Q: What does DFT (r2SCAN) give for Nb3WMo (space group C2/m)?
A: The density is 10.92 g/cm³, the energy above competing phases is 3 meV/atom, the cohesive energy is 6.66 eV/atom and the states at Fermi level is 0.70 per eV per atom.

Q: What does DFT (r2SCAN) give for half-Heusler CaAuBi?
A: The density is 9.00 g/cm³, the energy above competing phases is -101 meV/atom, the cohesive energy is 3.40 eV/atom and the states at Fermi level is 0.09 per eV per atom.